Formula & Symmetry & System & Functional & Remark & Result \\
\hline
beta-Ga₂O₃ & C2/m, No. 12 & vanadium-on-Ga substitution, 4i Wyckoff site, 6 O neighbours, mean distance 2.00 Å & HSE06 & this method missed its lab check on levels & zero phonon line (hole capture at charge 0) 2.37 eV; relaxation energy (hole capture at charge 0) 0.94 eV; mean phonon energy (hole capture at charge 0) 78 meV; lower bound on the Huang Rhys factor (hole capture at charge 0) 12.1; classical barrier to nonradiative capture (hole capture at charge 0) 0.54 eV; emission peak if radiative (hole capture at charge 0) 1.43 eV \\
the gas-phase reaction Rh(CH2CHCH2)(CO)2 → Rh(CO)2 + CH2CHCH2 & - & - & optB88-vdW//PBE0-D3(BJ) & not checked against measurements & reaction enthalpy at 298 K 309.9 kJ/mol \\
gaseous WCl5(PMe3) & - & name: pentachloro(trimethylphosphine)tungsten & ωB97M-V//ωB97X-D3(BJ) & not checked against measurements; far from the other functionals & vertical ionization energy 8.18 eV; adiabatic ionization energy 7.98 eV; anion vertical detachment energy 3.60 eV \\
Si(110) surface with each topmost Si atom bonded to one H atom & - & etch step (*Si)(*SiH)2SiF + HF(g) + HF(g) → (*Si)(*SiH)SiF2 + *SiH2 + HF(g) (HF breaking the Si-Si chain bond, with a second HF as the proton's relay), 1.25 nm² supercell & r²SCAN+rVV10 & - & Si-F distance at the transition state (a bond that the reaction forms) 1.98 Å; F-H distance at the transition state (a bond that the reaction forms) 1.11 Å; Si-H distance at the transition state (a bond that the reaction forms) 1.73 Å; F-H distance at the transition state (a bond that the reaction breaks, shorter of two) 1.18 Å; F-H distance at the transition state (a bond that the reaction breaks, longer of two) 1.35 Å; Si-Si distance at the transition state (a bond that the reaction breaks) 2.56 Å \\
a single Mo adatom on Ru(0001) with Ge in a quarter of its top layer & - & - & transition-state theory on r²SCAN+rVV10 with PBEsol's prefactor & not checked against measurements; the slab's magnetism may be an artefact; the added element's arrangement is assumed; the prefactor is assumed, and may be tenfold off & rate per path of exchange with a surface atom (25 °C) 8.3e-06 s⁻¹; rate per path of exchange with a surface atom (100 °C) 0.028 s⁻¹; rate per path of exchange with a surface atom (250 °C) 290 s⁻¹; rate per path of exchange with a surface atom (400 °C) 50000 s⁻¹ \\
amorphous HfO₂ with 6.7×10¹⁴ OH/cm² & - & reaction Hf(NMe2)4 → HfC8H24N4(H)* (in which the surface's O-H bond parts, with what it took from the surface in brackets; Hf(NMe2)4 = tetrakis(dimethylamido)hafnium) at a full inhibitor layer of trimethoxy(propyl)silane (bound by Si(nPr)(OMe)3 + H* → SiC5H13O2* + CH4O; 2.5 per nm²), less one molecule per cell,, 1.19 nm² supercell, gas pressure 10 Pa & transition-state theory on r²SCAN+rVV10 & not checked against measurements; one patch of a glass that a learned potential made; the product can fall back, so it assumes a further step that takes 1 s; with estimated vibrations & log10 of the net rate per site in s⁻¹, ignoring competing reactions (150 °C) -11.4; log10 of the net rate per site in s⁻¹, ignoring competing reactions (250 °C) -13.2; log10 of the net rate per site in s⁻¹, ignoring competing reactions (350 °C) -14.4 \\
sinoite (Si₂N₂O) & - & B-on-Si substitution next to a vacancy on the N sublattice, charge -1, spin 1/2, about C1 symmetry, nucleus: Si with 1 O at 1.64 Å and 3 N at 1.71 to 1.75 Å, 4.84 Å from the atom with the most spin & r²SCAN on HSE06 geometries & this charge is never the stable one; the isotropic part lacks core polarization & isotropic ²⁹Si hyperfine coupling a -26.0 MHz; axial ²⁹Si hyperfine coupling b (A∥ = a + 2b) -1.74 MHz \\
pristine Mo(110) compared with an amorphous Si₃N₄ surface carrying 4.3 NH₂ and 4.3 NH groups per nm² & - & initial uptake of tetrakis(dimethylamido)molybdenum after the inhibitor aniline (100 Pa; a layer with a one-molecule gap in each cell wherever it stays), 10 Pa precursor partial pressure & transition-state theory on optB88-vdW//r²SCAN+rVV10 (no better than guessing on published processes) & r2SCAN+rVV10 missed its lab check on sticking probabilities; first steps on ideal surfaces, not a film's selectivity; one patch of a glass that a learned potential made; the reference surface relaxed to a lower form; the slab has a lower form; this approach missed its lab check on selectivity; uptake on Mo(110) may be too high & log10 of the uptake rate on Mo(110) over that on Si3N4 (150 °C) 3.3; log10 of the uptake rate on Mo(110) over that on Si3N4 (250 °C) 2.4; log10 of the uptake rate on Mo(110) over that on Si3N4 (350 °C) 1.6 \\
clean (110) surface of molybdenum & - & reaction [C6H5N]H* + Ru(EtCp)2 → [C6H5N]Ru(EtCp)* + EtCpH (Ru(EtCp)2 = bis(ethylcyclopentadienyl)ruthenium) at a full inhibitor layer of aniline (bound by aniline → C6H6N* + ½ H2; 2.6 per nm²), 1.54 nm² supercell, gas pressure 10 Pa & transition-state theory on optB88-vdW//r²SCAN+rVV10 & not checked against measurements; with estimated vibrations & log10 of the rate constant of the reaction from the adsorbed state in s⁻¹ (250 °C) -16.2 \\
amorphous InGaZnO4 (cooled at 270 K/ps) & - & O atom (bonded to 1 In and 2 Ga at 1.82 to 2.31 Å), defect-free, quenched sample 5 & r²SCAN with semicore states & such values missed their lab check; a learned potential made the glass & quadrupole coupling C_Q of ¹⁷O -4.08 MHz \\
TiSi₂ & Fddd, No. 70 & free-standing (010) slab, 1.24 nm thick,, 18-atomic-layer slab, Si termination on both sides, each truncated 0.72 Å above the underlying Ti layer, current in the [101̄] direction at 300 K, axes chosen so that a < b < c & PBEsol on rescaled r²SCAN geometries & not checked against measurements & ballistic conductance per width (Fermi level shifted by -0.2 eV) 8.32 G₀/nm; ballistic conductance per width (Fermi level shifted by -0.1 eV) 7.77 G₀/nm; ballistic conductance per width (Fermi level shifted by +0.1 eV) 6.94 G₀/nm; ballistic conductance per width (Fermi level shifted by +0.2 eV) 6.21 G₀/nm \\
α-quartz SiO₂ & - & Zn-on-Si substitution, μ_tot(q = +2) = 2 μB, μ_tot(q = +1) = 1 μB & r2SCAN & it has rearranged away from the named sites; the same atoms are lower as another defect; the spin is unsure; the carrier changes its orbital on the way; one charge would lose its carrier to a band; from an extrapolated curve; such barriers missed their lab check, and real ones can be far lower & classical capture barrier from the configuration-coordinate curves (hole capture at charge +1) 0.74 eV; Marcus capture barrier (hole capture at charge +1) 0.72 eV \\